DFT results

Zr5Te4 [I4/m] | r²SCAN | DOS within ~0.2 eV of EF: 0.572 states/eV per atom
orthorhombic BiSbTe3 [No. 26], +1.6% biaxial strain in the (001) plane | PBE+D3(BJ) | average electron effective mass: 0.10 m_e
orthorhombic InNiTi [No. 38], on the lattice of TiNiAl | LDA | net magnetization: 0.11 Bohr magnetons per atom
4H-SiC [No. 186], +4.5% biaxial strain in the (0001) plane, other dimensions held | PET-OMat-S (machine-learned potential) | elastic strain energy: 68.73 meV/atom | mean in-plane stress σ∥ (positive = tensile): 20.91 GPa
rhombohedral PbMnCl6 [No. 146] | rev-vdW-DF2 | hole effective mass (harmonic mean over directions): 2.968 m_e | maximum atom-resolved spin moment: 2.800 μ_B
hexagonal ZnSe, +1% biaxial strain in the (0001) plane | GLLB-SC | calculated smallest direct gap: 2.392 eV [observed: unstrained ZnSe (wurtzite, P63mc): band gap 2.83 eV (300 K)]
CsCl-type AgMg, +3% uniaxial strain along [110] | r²SCAN (remark: without LO-TO splitting) | highest optical phonon frequency at Γ: 211 1/cm
orthorhombic Ga2LiNaSe4 [No. 20] | B3LYP | calculated VBM–CBM gap: 3.21 eV
cubic perovskite SnBaO3, started as Pmmm | PBEsol | ΔE relative to Pm-3m: 0.00 meV/atom | νH: 0.234 | longitudinal sound velocity vl (polycrystalline): 6.238 km/s | polycrystalline shear wave velocity: 3.675 km/s | Debye temperature derived from elastic moduli: 501.8 K [observed: Poisson's ratio 0.22 (ceramic, 298 K, 95% dense, derived from measured E and G), longitudinal speed of sound 6150 m/s, or 6.15 km/s (cubic, single crystal, 298 K), transverse speed of sound 3814 m/s (cubic, ceramic, about 95% dense, ultrasonic pulse-echo), Debye temperature 497 K (single crystal, calorimetric, flux-grown, undoped)]
Au2S [Pn-3m], at 3 GPa | SevenNet-0+D3(BJ) (machine-learned potential) (remark: without LO-TO splitting) | highest optical phonon frequency at Γ: 415 1/cm
CoAgTe4 [P2/m], +1.5% biaxial strain in the (001) plane, other dimensions held | LDA | calculated VBM–CBM gap: 0.00 eV
tetragonal GaAlAg2S4 [No. 82] | PBEsol+D3(BJ) | average electron effective mass: 0.18 m_e